Computed values

With r2SCAN+rVV10, we obtain for Ga3AsS3 (Cm) a G of 29 GPa and a Young modulus of 73 GPa.

Calculations on monoclinic ordered Cs₂Hg₁.₅Zn₁.₅GeSe₆ (C2, #5) with r²SCAN yield a G of 11 GPa and a Young modulus of 29 GPa.

Calculations on rhombohedral ordered Rb₀.₇₅Li₀.₂₅Br (R3̄c, #167) with r2SCAN+rVV10 yield a G of 8 GPa and a Young modulus of 21 GPa.

With r2SCAN+rVV10, we obtain for trigonal Ga₃Mo₄Se₁₀S (P321, #150) a G of 19 GPa and a Young modulus of 50 GPa.

Calculations on hexagonal CoAuO₂ (P6₃/mmc, #194) with r2SCAN+U yield a G of 77 GPa and a Young modulus of 206 GPa.

With r²SCAN, we obtain for β-zirconium monosilicide (Cmcm, #63) a G of 98 GPa and a Young modulus of 242 GPa.

Calculations on CdI2-type titanium ditelluride with r²SCAN yield a G of 15 GPa and a Young modulus of 36 GPa.

With r²SCAN, we obtain for monoclinic Cu₃HfTa₃O₁₁ (C2/c, #15) a G of 36 GPa and a Young modulus of 102 GPa.

With r2SCAN+U, we obtain for orthorhombic SmMoO₃ (Pnma, #62) a G of 72 GPa and a Young modulus of 191 GPa.

With r²SCAN, we obtain for tetragonal Li₂BeGeS₄ (I4̄2m, #121) a G of 27 GPa and a Young modulus of 70 GPa.

With r2SCAN+rVV10, we obtain for hexagonal Ba₃ScTe₅ (P6₃/mcm, #193) a G of 20 GPa and a Young modulus of 51 GPa.

Calculations on orthorhombic TaW₂B (Cmcm, #63) with r²SCAN yield a G of 142 GPa and a Young modulus of 368 GPa.

With r2SCAN+rVV10, we obtain for rhombohedral Tl₄Ge₈S₃ (R3̄m, #166) a G of 24 GPa and a Young modulus of 60 GPa.

Calculations on orthorhombic Rb₅AlO₄ (Pbca, #61) with r²SCAN yield a G of 14 GPa and a Young modulus of 35 GPa.

With r²SCAN, we obtain for orthorhombic W₃O₈ (Cmmm, #65) a G of 96 GPa and a Young modulus of 254 GPa.

With PBEsol, we obtain for cubic YSc₆Se₈ (Fm3̄m, #225) a G of 50 GPa and a Young modulus of 124 GPa.

With r2SCAN+rVV10, we obtain for Cu2MgSiTe4 (I-42m) a G of 22 GPa and a Young modulus of 59 GPa.

Calculations on cubic Zr₃TiPt₂N (Fd3̄m, #227) with r²SCAN yield a G of 92 GPa and a Young modulus of 238 GPa.

With r²SCAN, we obtain for cubic Sr₄TiTa₃O₁₂ (Im3̄m, #229) a G of 99 GPa and a Young modulus of 254 GPa.

With r²SCAN, we obtain for hexagonal GdFe₃Al₂ (P6/mmm, #191) a G of 64 GPa and a Young modulus of 160 GPa.

Calculations on TaW2 (I4/mmm) with r²SCAN yield a G of 128 GPa and a Young modulus of 334 GPa.

With r2SCAN+rVV10, we obtain for orthorhombic ScHfIrPtSb₂ (Pmm2, #25) a G of 70 GPa and a Young modulus of 182 GPa.

With r2SCAN+rVV10, we obtain for rhombohedral Li₂AlB₂ (R3̄m, #166) a G of 37 GPa and a Young modulus of 92 GPa.

Calculations on orthorhombic K₂Co₄AsTe₃ (Amm2, #38) with r²SCAN yield a G of 15 GPa and a Young modulus of 39 GPa.

With r²SCAN, we obtain for tetragonal Zn₃BeS₄ (P4̄m2, #115) a G of 41 GPa and a Young modulus of 106 GPa.

With r²SCAN, we obtain for tetragonal Pd₅Zn₂In₂ (P4/mmm, #123) a G of 43 GPa and a Young modulus of 117 GPa.

With r²SCAN, we obtain for hexagonal Ni₃CdGaGe (P6̄m2, #187) a G of 63 GPa and a Young modulus of 165 GPa.

Calculations on cubic Sc₃ZrC₃O (Pm3̄m, #221) with r²SCAN yield a G of 139 GPa and a Young modulus of 335 GPa.

Calculations on rhombohedral KCdBr₃ (R3̄, #148) with r²SCAN yield a G of 6 GPa and a Young modulus of 18 GPa.

With r²SCAN, we obtain for tetragonal Ba₂SrOs₃Ir₃B₆ (I4̄m2, #119) a G of 53 GPa and a Young modulus of 136 GPa.

With r²SCAN, we obtain for BeGeB2N4 (I-42m) a G of 238 GPa and a Young modulus of 560 GPa.

With r2SCAN+rVV10, we obtain for trigonal CaSn₂S₂ (P3̄m1, #164) a G of 21 GPa and a Young modulus of 56 GPa.